a-SiO$_{2}$ with a surface OH coverage of 4.1 per nm², tetraisopropoxohafnium adsorbed on a full inhibitor layer of acetic acid (bound by AcOH + OH* → C2H3O2* + H2O; 3.4 per nm²), 1.45 nm² cell | transition-state theory on r2SCAN+rVV10 (remark: not checked against measurements; one patch of a glass that a learned potential made; the slab has a lower form; with estimated vibrations) | Arrhenius activation energy of molecular desorption (250 °C): 1.58 eV | log10 of the prefactor of molecular desorption in s⁻¹ (250 °C): 23.1 | log10 of the rate constant of molecular desorption in s⁻¹ (150 °C): 4.3 | log10 of the rate constant of molecular desorption in s⁻¹ (250 °C): 7.9 | log10 of the rate constant of molecular desorption in s⁻¹ (350 °C): 10.3